{"compound": "CrTa₁₁N₁₂", "space_group": "R32, No. 155", "method": "GGA-PBEsol", "ΔHf [eV/atom]": -1.26}
{"compound": "Mg2Zr", "space_group": "C2/m", "method": "r2SCAN meta-GGA", "ΔHf [eV/atom]": 0.01}
{"compound": "Hf3C2F2", "space_group": "R-3m", "system": "no spin", "method": "r2SCAN meta-GGA", "ΔHf [eV/atom]": -2.05}
{"compound": "Zr₂Si (dizirconium silicide)", "space_group": "I4/mcm, No. 140", "method": "GGA-PBEsol", "ΔHf [eV/atom]": -0.85, "experiment": "formation enthalpy -210 kJ/mol (298 K)"}
{"compound": "CrO₂F₂ (chromium difluoride dioxide)", "space_group": "P2₁/c, No. 14", "method": "r2SCAN+rVV10", "ΔHf [eV/atom]": -2.02}
{"compound": "MgAl₂Ge₂", "space_group": "P3̄m1, No. 164", "method": "r2SCAN meta-GGA", "ΔHf [eV/atom]": -0.14}
{"compound": "Ti6CN2", "space_group": "C2/m", "method": "r2SCAN meta-GGA", "ΔHf [eV/atom]": -1.20}
{"compound": "Ag₂₄Mg₇VF₄₈", "space_group": "P1̄, No. 2", "method": "r2SCAN meta-GGA", "ΔHf [eV/atom]": -2.01}